First-principles data

According to r2SCAN, CCrMoTa in P4/nmm, No. 129 has a formation energy of -0.3 eV/atom.